Computed values

When a Pb_Mg center in orthorhombic PdLaMg₂ [Cmcm, orthorhombic] (site fraction 1/12) is calculated with HSE, the substitutional energy is -0.59 eV.